Simulation summary

With transition-state theory with Eckart tunneling on ωB97M-V//ωB97X-D3(BJ), we obtain for gas-phase ligand exchange between TaF₅ and SiH₂Cl₂ to form TaHF₄ and SiHCl₂F (remark: not checked against measurements) a log10 of the reaction probability per collision (100 °C, high-pressure limit) of -14.0, a log10 of the reaction probability per collision (200 °C, high-pressure limit) of -12.2, a log10 of the reaction probability per collision (300 °C, high-pressure limit) of -11.1 and a log10 of the reaction probability per collision (400 °C, high-pressure limit) of -10.2.
With transition-state theory with Eckart tunneling on ωB97M-V//ωB97X-D3(BJ) (ωB97X-V for some structures), we obtain for the gas-phase oxidative addition MoCp(CO)(NO) + NH3 → MoH(NH2)Cp(CO)(NO) (remark: this method missed its lab check on rates; may be far slower at low pressure; the pair may be trapped as a complex) a log10 of the reaction probability per collision (100 °C, high-pressure limit) of -6.7, a log10 of the reaction probability per collision (200 °C, high-pressure limit) of -6.3, a log10 of the reaction probability per collision (300 °C, high-pressure limit) of -6.0 and a log10 of the reaction probability per collision (400 °C, high-pressure limit) of -5.7.
Calculations on the gas-phase oxidative addition Ru(tmm)(CO)2 + CH3OH → RuH(CH3O)(tmm)(CO)2 (tmm: trimethylenemethane) with transition-state theory with Eckart tunneling on ωB97M-V//ωB97X-D3(BJ) (remark: this method missed its lab check on rates; may be far slower at low pressure) yield a log10 of the reaction probability per collision (100 °C, high-pressure limit) of -19.0, a log10 of the reaction probability per collision (200 °C, high-pressure limit) of -16.2, a log10 of the reaction probability per collision (300 °C, high-pressure limit) of -14.3 and a log10 of the reaction probability per collision (400 °C, high-pressure limit) of -13.0.
With transition-state theory with Eckart tunneling on ωB97M-V//ωB97X-D3(BJ), we obtain for gas-phase ligand exchange between Ga(CH₃)₃ and BCl₃ to form Ga(CH₃)₂Cl and BCl₂CH₃ (remark: not checked against measurements) a log10 of the reaction probability per collision (100 °C, high-pressure limit) of -8.6, a log10 of the reaction probability per collision (200 °C, high-pressure limit) of -7.9, a log10 of the reaction probability per collision (300 °C, high-pressure limit) of -7.4 and a log10 of the reaction probability per collision (400 °C, high-pressure limit) of -7.0.
With transition-state theory with Eckart tunneling on ωB97M-V//ωB97X-D3(BJ), we obtain for gas-phase ligand exchange between GaF₃ and Si₂H₆ to form GaHF₂ and SiH₃SiH₂F (remark: not checked against measurements; overstated, as the saddle lies below the reactants) a log10 of the reaction probability per collision (100 °C, high-pressure limit) of -5.2, a log10 of the reaction probability per collision (200 °C, high-pressure limit) of -5.1, a log10 of the reaction probability per collision (300 °C, high-pressure limit) of -5.0 and a log10 of the reaction probability per collision (400 °C, high-pressure limit) of -4.9.
Calculations on the formation of CrOCl₂ and CO₂ from CrO₂Cl₂ and CO by gas-phase O-atom transfer with transition-state theory with Eckart tunneling on ωB97M-V//ωB97X-D3(BJ) (remark: this method missed its lab check on rates; spin-contaminated; needs a change of spin, so may be far slower) yield a log10 of the reaction probability per collision (100 °C, singlet path, high-pressure limit) of -15.2, a log10 of the reaction probability per collision (200 °C, singlet path, high-pressure limit) of -12.7, a log10 of the reaction probability per collision (300 °C, singlet path, high-pressure limit) of -11.1 and a log10 of the reaction probability per collision (400 °C, singlet path, high-pressure limit) of -9.9.
With transition-state theory on optB88-vdW//r²SCAN+rVV10, we obtain for the reaction [C4H9O3P]H* + MoO2Cl2 → [C4H9O3P]MoO2Cl* + HCl at a full inhibitor layer of butylphosphonic acid (bound by BuPO3H2 + OH* → PC4H10O3* + H2O; 5.4 per nm²), less one molecule per cell, on amorphous Al₂O₃ with 7.2 OH/nm² (1.11 nm² cell, gas at 10 Pa) (remark: not checked against measurements; no saddle was found; one patch of a glass that a learned potential made; the products lie above the transition state; the reference layer relaxed to a lower form; the slab has a lower form; with estimated vibrations) a log10 of the reaction probability per collision (400 °C) of -1.7.
Calculations on the reaction OH* + nPrCOOH → C4H7O2* + H2O (nPrCOOH = butanoic acid) on amorphous HfO₂ with 6.7 OH/nm² (1.19 nm² cell, gas at 10 Pa) with transition-state theory on optB88-vdW//r²SCAN+rVV10 (remark: r2SCAN+rVV10 missed its lab check on sticking probabilities; an upper limit; no saddle was found; one patch of a glass that a learned potential made; with estimated vibrations) yield a log10 of the reaction probability per collision (250 °C) of 0.0.